Computed values

We ran mBEEF on the (11-20) N2WZn surface (P63/mmc) (7.2 Å thick) and found that its calculated VBM–CBM gap is 0.28 eV.
We ran hybrid DFT (HSE06) on PdAu6Al (Fmmm) and found that its calculated VBM–CBM gap is 0.00 eV.
When a (100) thin film of BaFeMnP2 (thickness ≈ 8 Å) is calculated with DFT (r2SCAN) (remark: doubtful), the calculated VBM–CBM gap is 0.00 eV.
When Pb4Se5Sr (Immm) is calculated with HSEsol, the calculated VBM–CBM gap is 1.33 eV.
We ran DFT-PBEsol on the (11-20) F6InVZn surface (P312) (10.7 Å thick) (remark: doubtful: the gap is so narrow that the bands may be crossed or inverted) and found that its calculated VBM–CBM gap is 0.06 eV.
When a (10-10) thin film of Al3Ca3IrSi2 (thickness: approx. 12 Å, indexing: ordered cell) is calculated with HSEsol+SOC, the calculated VBM–CBM gap is 0.00 eV.
When the (100) AgAl2CuSe4 surface (I-42m) (8.4 Å thick) is calculated with MS0, the calculated VBM–CBM gap is 0.96 eV.
When a (100) thin film of AsYZr (about 8 Å thick, orientation given in the ordered crystal's axes, with dysprosium in place of the outermost yttrium) is calculated with DFT-PBEsol, the calculated VBM–CBM gap is 0.00 eV.